Computed values

Crystal  Symmetry  Case  Theory  Computed band gap [eV]
Bi2CoLa4(100) surface  I4/mmm, No. 139  12.4 Å slab  HISS  0.00